Simulation summary

Au(110)/cubic La2O3(110)
functional: r²SCAN+rVV10
remark: this method failed a lab check: work of separation
work of separation: 1.13 J/m²

MoP2(010)/MgAg(110)
functional: r²SCAN+rVV10
work of separation: 1.45 J/m²
shortest distance across: 2.43 Å
contact potential: 0.801 eV

Pt(100)/ZrSiS(001)
functional: r²SCAN+rVV10
work of separation: 2.20 J/m²
shortest distance across: 2.22 Å
contact potential: 0.946 eV

Ir(100)/ZrIr3(100), fit 2
functional: r²SCAN+rVV10
work of separation: 7.11 J/m²
shortest distance across: 2.80 Å
contact potential: 0.916 eV

Fm-3m Al(100) on Pnma Ru4Si3(001)
functional: r²SCAN+rVV10
work of separation: 3.26 J/m²
shortest distance across: 2.40 Å
contact potential: -0.321 eV

InP(110)/tetragonal GeO2(110)
functional: r²SCAN+rVV10
work of separation: 0.663 J/m²
shortest distance across: 1.71 Å
interface dipole: -1.49 eV

TiN(100)/ScNiBi(110)
functional: r²SCAN+rVV10
remark: this method failed a lab check: work of separation
work of separation: 1.32 J/m²

La2O2S(01-11)/RbHoSe2(10-14), fit 3
functional: r²SCAN+rVV10
work of separation: 0.604 J/m²
shortest distance across: 2.18 Å
interface dipole: -0.388 eV

BaHI(001)/Sc2O3(100)
functional: r²SCAN+rVV10
work of separation: 0.702 J/m²
shortest distance across: 2.43 Å
interface dipole: -0.244 eV

C2/c ZnSiO3(100) on I41/amd NbBO4(110), fit 2
functional: r²SCAN+rVV10
work of separation: 0.345 J/m²
shortest distance across: 1.98 Å
interface dipole: 1.28 eV

LaH2(111)/Ru(0001)
functional: r²SCAN+rVV10
work of separation: 2.83 J/m²
shortest distance across: 1.75 Å
contact potential: -2.62 eV

P3121 IrGe4(0001) on P212121 BaSiO3(001)
functional: r²SCAN+rVV10
remark: this method failed a lab check: work of separation
work of separation: 0.836 J/m²

F-43m GaAs(110) on Fm-3m Li3Sb(110)
functional: r²SCAN+rVV10
work of separation: 0.821 J/m²
shortest distance across: 2.56 Å
interface dipole: 0.589 eV

YInO3(10-10)/Cu2O(110)
functional: r²SCAN+rVV10
work of separation: 1.60 J/m²
shortest distance across: 1.84 Å
interface dipole: -0.540 eV

LaYO3(100)/NdOCl(001)
functional: r²SCAN+rVV10
work of separation: 0.376 J/m²
shortest distance across: 2.95 Å
interface dipole: 0.0338 eV

LiZnN(110)/Ge(110)
functional: r²SCAN+rVV10
work of separation: 1.53 J/m²
shortest distance across: 1.94 Å
interface dipole: -1.31 eV

tetragonal MoO2(100)/Bi(01-12)
functional: r²SCAN+rVV10
work of separation: 0.489 J/m²
shortest distance across: 2.76 Å
contact potential: 2.02 eV

BaCu2O2(001)/InGaP2(100) [zincblende (110)], fit 2
functional: r²SCAN+rVV10
work of separation: 1.07 J/m²
shortest distance across: 1.87 Å
interface dipole: -1.56 eV

Ni(001)–Hf-terminated SrHfO3(101) interface
functional: r²SCAN+rVV10
remark: this method failed a lab check: a work of adhesion's change between two substrates
work of separation: 2.12 J/m²
work of adhesion (at most twice the metal's surface energy): 2.12 J/m²
contact angle: 106 degrees

F-43m CuCl(110) on I-4 BAsO4(100)
functional: r²SCAN+rVV10
work of separation: 0.172 J/m²
shortest distance across: 2.02 Å
interface dipole: 0.0465 eV

Au(110)/ilmenite-type CaSnO3(01-12)
functional: r²SCAN+rVV10
remark: this method failed a lab check: work of separation
work of separation: 1.07 J/m²

R-3m RbLaS2(10-14) on P4mm BaTiO3(100)
functional: r²SCAN+rVV10
work of separation: 0.845 J/m²
shortest distance across: 2.42 Å
interface dipole: -0.659 eV

NdS2(100)/NdSF(001)
functional: r²SCAN+rVV10
work of separation: 1.45 J/m²
shortest distance across: 2.92 Å
interface dipole: -0.104 eV

SrHg(111)/Ru(0001), fit 2
functional: r²SCAN+rVV10
work of separation: 2.32 J/m²
shortest distance across: 2.71 Å
contact potential: -2.11 eV

Al(110)/NiAl(110)
functional: r²SCAN+rVV10
work of separation: 2.98 J/m²
shortest distance across: 2.44 Å
contact potential: -0.645 eV

P-4m2 AlInP2(100) [zincblende (110)] on I-42d AgGaTe2(101)
functional: r²SCAN+rVV10
work of separation: 0.710 J/m²
shortest distance across: 2.35 Å
interface dipole: -0.0191 eV

NbSb2(20-1)/W2B(101)
functional: r²SCAN+rVV10
work of separation: 2.90 J/m²
shortest distance across: 2.39 Å
contact potential: 0.371 eV

HfSi(210)/CuBS2(101)
functional: r²SCAN+rVV10
remark: this method failed a lab check: work of separation
work of separation: 1.85 J/m²

TaO2(101)/Au(111), fit 2
functional: r²SCAN+rVV10
work of separation: 1.73 J/m²
shortest distance across: 2.84 Å
contact potential: -2.04 eV

R-3m CsICl2(11-20) on Fd-3m Si(100), fit 3
functional: r²SCAN+rVV10
work of separation: 1.26 J/m²
shortest distance across: 2.08 Å
interface dipole: 0.523 eV

Ta2Ni(211)/ScPt(110)
functional: r²SCAN+rVV10
work of separation: 3.68 J/m²
shortest distance across: 2.47 Å
contact potential: 0.841 eV

Pm-3n Nb3Sn(100) on Pm-3m CsCl(110)
functional: r²SCAN+rVV10
remark: this method failed a lab check: work of separation
work of separation: 0.625 J/m²